[r2SCAN] CaHf3N (R-3m): density of electronic states g(E) within roughly 0.4 eV on either side of the Fermi level = 0.772 states/eV per atom
[r²SCAN+D3(BJ)-ATM] In3GaAl2Sb6 (P2), Tl substituting for In (site 1 of 2), 1 in 6: ΔE_sub = 0.73 eV